| Crystal | Symmetry | Case | Method | Electrical resistivity at 600 K from dynamical mean-field theory [uOhm cm] |
|---|---|---|---|---|
| ScMnCo4Al2 | P4/mmm | double counting: fixed, bands: r2scan, kelvin: 600 | r2SCAN+DMFT at 600 K with a fixed double counting, paramagnetic, with an assumed rate for phonons | 229 |